the Σ5 (110)/(7-10)[001] asymmetric tilt grain boundary in bcc Fe was studied in DFT (r2SCAN) (remark: not checked against measurements; r2SCAN probably overstates its magnetism), where its work of separation to the crystal's plain, relaxed faces equals 3.47 J/m².